Calculations on TiVOsAl (space group F-43m) (double counting: fixed, kelvin: 600) with r2SCAN+DMFT at 600 K with a fixed double counting, paramagnetic yield a DMFT bandgap E_g in the PM phase of 0.0 eV, a maximum persistent local moment μ_loc (one Cartesian component, paramagnetic DMFT) of 1.95 Bohr magnetons and a maximum instantaneous local moment along a single axis (DMFT) of 2.54 Bohr magnetons.
Calculations on BaFeZnAs2 (space group P4/nmm) (double counting: fixed, kelvin: 600) with PBEsol+DMFT at 600 K with a fixed double counting, paramagnetic yield a DMFT bandgap E_g in the PM phase of 0.0 eV, a DMFT mass enhancement of 2.90, a Sommerfeld parameter γ per f.u. in dynamical mean-field theory (DMFT) of 15.8 mJ/(mol K²), a maximum persistent local moment μ_loc (one Cartesian component, paramagnetic DMFT) of 1.50 Bohr magnetons and a maximum instantaneous local moment along a single axis (DMFT) of 2.27 Bohr magnetons.